With PET-MAD, we obtain for a (001)-oriented surface of intermetallic Pt5Au (C2/m) a transition-state energy for splitting H2O by a learned potential, which relaxed the structures of 0.36 eV, an adsorption energy of whole H2O by a learned potential, which relaxed the structures of -0.59 eV and an energy of H2O's fragments side by side by a learned potential, which relaxed the structures of 0.13 eV.